Calculated properties

| Formula | Symmetry | Case | Functional | Share of the ballistic conductance (on the undercoordinated atoms) [%] |
|---|---|---|---|---|
| OsSi | Pm-3m | free-standing 1.52 nm diameter [100] nanowire, 42 atoms per repeat, as Os21Si21, 300 K, current along the wire, by projection on atomic spheres | DFT-r2SCAN | 76.0 |